Simulation summary

reaction CoCp(CO)* → Co(Cp)* + CO* on Co/Si-terminated CoSi2(110)
functional: RPBE//rev-vdW-DF2
remark: this method puts whole depositions too far uphill
surface reaction energy ΔE, each adsorbate in its own cell: -0.25 eV

reaction Mo(EtCp)* + O* → Mo* + cyclo[C(CH2CH3)(O)CHCHCHCH]* on Mo(110)
functional: rev-vdW-DF2
remark: this method puts whole depositions too far uphill
surface reaction energy ΔE, each adsorbate in its own cell: 1.54 eV

BH₂* → BH* + H* on Ir(111)
functional: optB88-vdW//rev-vdW-DF2
remark: not checked against measurements
surface reaction energy ΔE, each adsorbate in its own cell: -0.52 eV

the reaction CpH* → (Cp)* + H* on Ru(10-11)
functional: rev-vdW-DF2
remark: not checked against measurements
surface reaction energy ΔE, each adsorbate in its own cell: -0.66 eV

Al(N(CH₃)₂)2(MeC(NMe)2)* dissociation to Al(N(CH₃)₂)(MeC(NMe)2)* + N(CH₃)₂* on Al/Ir-terminated IrAl(110), Me-amd: N,N'-dimethylacetamidinate
functional: RPBE//rev-vdW-DF2
remark: this method puts whole depositions too far uphill
surface reaction energy ΔE, each adsorbate in its own cell: -0.61 eV

clean W(110), reaction SiMe3Cl → SiC3H9* + Cl* (SiMe3Cl = chlorotrimethylsilane), 1.13 nm² surface unit cell
functional: RPBE//r2SCAN+rVV10
remark: not checked against measurements
ΔE_r for forming the adsorbed products from the non-interacting reactants, with the surface annealed: -0.59 eV

RuCl₄(a) + SiH₃(a) → RuCl₃(a) + SiH₃Cl(a) step at the ruthenium/silicon-terminated (110) plane of RuSi with the CsCl crystal structure
functional: r2SCAN+rVV10//rev-vdW-DF2
remark: this method puts whole depositions too far uphill
surface reaction energy ΔE, each adsorbate in its own cell: -0.36 eV

borophosphosilicate glass with three B and two P to 14 Si (modelled as Si28B6P4O75), reaction B-O + H2O → B-OH + H-O of one molecule with one B-O bond, at one 1.36 Å bond picked for a low transition state, with the attacked B bonded to 3 O, and the leaving O to 1 B and 1 Si at an angle of 160° to the bond
functional: PBE0-D3(BJ) on r2SCAN+rVV10 geometries
remark: the same calculation in r2SCAN+rVV10 missed its lab check on reaction energies; the glass is a bond-switching model
reaction energy relative to the gas-phase molecule and the pristine glass (negative = exothermic): -0.64 eV

surface reaction SiCl₃OCH(CH₂N(CH₃)₂)(CH₃)(ads) → dmap(ads) + SiCl₃(ads) on Ni/Si-terminated NiSi(111), dmap: 1-dimethylamino-2-propoxide
functional: rev-vdW-DF2
remark: not checked against measurements
surface reaction energy ΔE, each adsorbate in its own cell: -0.82 eV

*HCHO → *CH₂ + *O on NbSi₂(101̄2) (Si-terminated)
functional: RPBE//rev-vdW-DF2
remark: not checked against measurements; the surface itself rearranges
surface reaction energy ΔE, each adsorbate in its own cell: -1.35 eV

amorphous Al₂O₃ surface with an OH density of 7.2 nm⁻², reaction O-H* + MoO2Cl2 → O-MoO2Cl* + HCl at a full inhibitor layer of methanethiol (bound by MeSH + OH* → CH3S* + H2O; 4.5 per nm²), less one molecule per cell,, 1.11 nm² surface unit cell
functional: rev-vdW-DF2//r2SCAN+rVV10
remark: not checked against measurements; one patch of a glass that a learned potential made; the slab has a lower form
ΔE_rxn (separated reactants → adsorbed products): -0.67 eV

conversion of Al(N(CH₃)₂)2 and TiF₄ into Al(N(CH₃)₂)2F and TiF₃ (all adsorbed) on the aluminum-terminated (110) face of Al₃Ti
functional: RPBE//rev-vdW-DF2
remark: this method puts whole depositions too far uphill
surface reaction energy ΔE, each adsorbate in its own cell: 0.39 eV

reaction Rh(acac)2* + O* → Rh(acac)* + CH3C(O)2CHC(CH3)O* on Rh(111), acac: acetylacetonate
functional: r2SCAN+rVV10//rev-vdW-DF2
remark: this method puts whole depositions too far uphill; the slab's lower magnetic state isn't used
surface reaction energy ΔE, each adsorbate in its own cell: 1.96 eV

C₂H₆* → C₂H₅* + H* on Ni(111)
functional: optB88-vdW//rev-vdW-DF2
remark: not checked against measurements
surface reaction energy ΔE, each adsorbate in its own cell: 0.21 eV

HCHO* → CH₂* + O* on Pt(111)
functional: r2SCAN+rVV10//rev-vdW-DF2
remark: not checked against measurements
surface reaction energy ΔE, each adsorbate in its own cell: 0.08 eV

loss of one I ligand from Al(N(CH₃)₂)I2* to form Al(N(CH₃)₂)I* + I* on γ-TiAl(110) (Al-terminated)
functional: optB88-vdW//rev-vdW-DF2
remark: this method puts whole depositions too far uphill
surface reaction energy ΔE, each adsorbate in its own cell: -0.01 eV

clean GaSb(110), reaction Al (adatom) + Ga (top layer) → Al (top layer) + Ga (adatom) (an adatom's exchange into the top layer), 1.58 nm² cell
functional: HSE06-D3(BJ)//r2SCAN+rVV10
remark: not checked against measurements
energy of reaction: -0.38 eV

amorphous InGaZnO₄ surface with an OH density of 6.9 nm⁻², reaction O-H* + O-SiH2(NHtBu)* → (O)2SiH2* + tBuNH2 (later ligand exchange; following O-H* + SiH2(NHtBu)2 → O-SiH2(NHtBu)* + tBuNH2; the grafted Si is bonded to one O of the surface), surface cell area 1.16 nm²
functional: rev-vdW-DF2//r2SCAN+rVV10
remark: not checked against measurements; may be largely strain; one patch of a glass that a learned potential made
reaction energy to the adsorbed products, before desorption: 0.56 eV

amorphous TiO2 with 4.1 OH per nm², reaction [C4H10O3P]H* + Hf(NMe2)4 → [C4H10O3P]Hf(NMe2)3* + HNMe2 (Hf(NMe2)4 = tetrakis(dimethylamido)hafnium) at a full inhibitor layer of butylphosphonic acid (bound by BuPO3H2 + OH* → PC4H10O3* + H2O; 3.4 per nm²), less one molecule per cell,, 1.46 nm² cell
functional: rev-vdW-DF2//r2SCAN+rVV10
remark: not checked against measurements; one patch of a glass that a learned potential made; the reference layer relaxed to a lower form
ΔE_rxn (separated reactants → adsorbed products): -2.12 eV
ΔE_rxn (separated reactants → separated products): -1.59 eV

the reaction MoNCl4* → MoNCl3* + Cl* on Mo/N-terminated β-Mo2N(001)
functional: rev-vdW-DF2
remark: this method puts whole depositions too far uphill
surface reaction energy ΔE, each adsorbate in its own cell: -1.13 eV

α-cristobalite SiO₂(101) with 4.9 Q3 silanols (single Si-OH) per nm², reaction O-Hf(NEt2)3* → O-Hf(NEt2)(NEtCHMe)* + HNEt2 (hydrogen transfer between ligands; following O-H* + Hf(NEt2)4 → O-Hf(NEt2)3* + HNEt2; the grafted Hf is bonded to one O and one OH of the surface), surface cell area 1.63 nm²
functional: ωB97M-V//r2SCAN+rVV10
remark: not checked against measurements
reaction energy to separated products at the most favorable site found: 2.47 eV

reaction Al(Me-amd)* → Al* + Me-amd* on Al/Rh-terminated RhAl(110), Me-amd: N,N'-dimethylacetamidinate
functional: r2SCAN+rVV10//rev-vdW-DF2
remark: this method puts whole depositions too far uphill
surface reaction energy ΔE, each adsorbate in its own cell: 1.04 eV

Hf₂Si₂O₅N₂ (amorphous), reaction Si-O + HF → Si-F + H-O of one molecule with one Si-O bond, lowest value found among bonds of this type
functional: rev-vdW-DF2 on r2SCAN+rVV10 geometries
remark: the same calculation in r2SCAN+rVV10 missed its lab check on reaction energies; a learned potential made the glass; the search is unsure in glasses with a metal; the attacked bond doesn't fully break
reaction energy relative to the gas-phase molecule and the pristine glass (negative = exothermic): -0.86 eV

clean GaAs(110) surface, reaction Ga(CH3)3(g) → Ga(CH3)2* + CH3* (dissociative adsorption; Ga(CH3)2 goes to the As atom and CH3 to the Ga atom) at two bonded surface atoms (bare Ga and bare As), surface cell area 1.35 nm²
functional: HSE06-D3(BJ)//r2SCAN+rVV10
remark: not checked against measurements
reaction energy relative to the separated reactants: -1.64 eV